## La₂Pd₂GaAs (P6̄m2)
r2SCAN results
E_f: -1.11 eV atom⁻¹

## WP₄ (C2/c)
PET-MAD-S 1.6 (machine-learned potential) results
E_f: -0.31 eV atom⁻¹

## HfNiSi₂ (Pmn2₁)
AM05 results
E_f: -0.70 eV atom⁻¹

## YNbSn (P4/nmm)
r2SCAN results
E_f: -0.54 eV atom⁻¹

## IrAlS (Pmn2₁)
r2SCAN results
E_f: -0.62 eV atom⁻¹

## CaSb₂ (calcium diantimonide) (P2₁/m)
LDA results
E_f: -0.69 eV atom⁻¹

## Ag₂CuPbTe₄ (I4̄2m)
r2SCAN results
E_f: -0.11 eV atom⁻¹

## Ca2CdO3 (P-3m1)
RPA@r²SCAN results
E_f: -2.59 eV atom⁻¹

## TaRuAgNi (Pmmm)
r2SCAN results
E_f: -0.01 eV atom⁻¹

## Ga3B2Bi5 (I-4m2)
HSE06 results
E_f: 0.41 eV atom⁻¹

## In₃GaAl₂P₆ (P4̄m2)
TM results
remark: doubtful: it includes the strain energy of another functional's geometry
E_f: -0.30 eV atom⁻¹

## CaNiGeSi2 (I4mm)
r2SCAN results
E_f: -0.47 eV atom⁻¹